hexagonal YAg2 (space group P6/mmm, no. 191) was studied in MACE-MPA-0 (machine-learned potential) (remark: without LO-TO splitting), where its highest-frequency Γ mode without LO–TO splitting equals 158 cm⁻¹.